{"formula": "h-BN", "case": "defect pair of magnesium at the boron position and oxygen at the nitrogen position, at the measured lattice, charge -1, spin 1/2, about Cs symmetry, nucleus: B with 3 N at 1.48 to 1.51 Å, with the most spin", "xc": "PBEsol on HSE06 geometries", "isotropic ¹¹B hyperfine coupling constant [MHz]": 64.7, "axial part b of the boron-11 hyperfine tensor (where A∥ = a + 2b) [MHz]": 23.2, "CQ(¹¹B) [MHz]": 0.99, "spin density integrated over the atom's Voronoi cell [electrons]": 0.363}